Calculated properties

LAK with a full core hole on r2SCAN geometries gives an O atom (neighbours In at 2.09 Å (which has 5 O), In at 2.14 Å (5 O), In at 2.22 Å (5 O), In at 2.32 Å (5 O); 2.66 Å from the defect) at an O vacancy (charge +2; the missing O was bonded to 3 In; nearest metals In at 2.3 Å, In at 2.5 Å, In at 2.7 Å, Ga at 3.2 Å and Ga at 3.6 Å) in amorphous InGaZnO4 of low density (4.75 g/cm³) (1 eV broadening, energy scale calibrated to ZnO's measured peak) (remark: such values missed their lab check; a learned potential made the glass) an O K-edge onset energy (σ = 0.25 Mb) of 531.31 eV, a normalized first moment of the O K-edge XAS spectrum over 528–548 eV of 538.23 eV, an O K-edge XAS peak position (1st of 2 peaks) of 532.4 eV and an O K-edge absorption peak energy (2nd of 2 peaks) of 538.6 eV.